Computed values

- PdRh$_{5}$Y$_{6}$ (Cmmm, No. 65): DFT-PBEsol bulk elastic modulus 118 GPa
- Al$_{3}$InLa$_{4}$O$_{4}$ (I4mm, No. 107): DFT-r2SCAN crystallographic density D$_{x}$ 4.933 g/cm^3, nearest-neighbor distance averaged over all atoms 2.564 angstrom, a 5.677 angstrom, cell length c 17.03 angstrom, average distance between In and its 4 nearest neighbours 3.057 angstrom, average distance between Al and its 4 nearest neighbours 2.991 angstrom
- CsO$_{3}$RbSn$_{2}$ (R$\bar{3}$m, No. 166), neutral Sn vacancy, 28-atom cell, chemical potentials of the pure elements: DFT-r2SCAN formation energy 4.52 eV
- NbPt$_{2}$Ru (P4/mmm, No. 123), substitutional Cu on the Pt site, 25% Cu doping: DFT-r2SCAN a 3.807 angstrom, cell length c 4.083 angstrom, mean dopant-site bond length (CN = 12) 2.758 angstrom, atomic volume change ΔΩ/Ω$_{0}$ -2.276 %
- Al$_{6}$IrNi$_{4}$Pt (P1, No. 1): DFT-r2SCAN N(E) within ~0.4 eV of E$_{F}$ 0.372 states/eV per atom
- Pt$_{3}$Se$_{10}$Zr$_{2}$ (C2/m, No. 12): r2SCAN+rVV10 ΔE$_{f}$ -0.87 eV per atom
- Mo$_{3}$S$_{4}$Se$_{4}$Ti (P3m1, No. 156), substitutional P on the S site (site 1 of 4), 1/16 substitution: HISS N(E) within ~0.4 eV of E$_{F}$ 0.071 states/eV per atom
- O$_{6}$PbSr$_{2}$Zr (R3, No. 146): DFT-r2SCAN (remark: doubtful) ΔE$_{f}$ -2.75 eV per atom
- ordered Sn$_{0.5}$Ge$_{0.5}$O$_{2}$ (Pmmm, No. 47): DFT-HSE06 theoretical max. energy gap near E$_{F}$ 2.804 eV, theoretical energy gap between occupied and unoccupied states 2.804 eV
- Se$_{5}$Te (C2, No. 5), neutral Te vacancy, periodic cell with 36 atoms: vdW-DF-cx (remark: doubtful) net spin magnetic moment per cell 0.127 μB, maximum spin magnetic moment on a single atom 0.034 μB
- Co$_{3}$IrTe$_{8}$ (C2/m, No. 12): MS-PBEl N(E) within ~0.4 eV of E$_{F}$ 0.473 states/eV per atom
- Bi$_{2}$Ni (Pa$\bar{3}$, No. 205), substitutional Sb on the Bi site, 1/16 substitution: DFT-r2SCAN N(E) within ~0.4 eV of E$_{F}$ 0.462 states/eV per atom